{"compound": "PtBiSb", "space_group": "P213", "method": "DFT-r2SCAN", "theoretical density [g/cm³]": 11.94, "energy above the lowest-energy combination of other phases [meV atom⁻¹]": 12, "cohesive energy [eV per atom]": 3.89, "N(EF) [per eV per atom]": 0.18}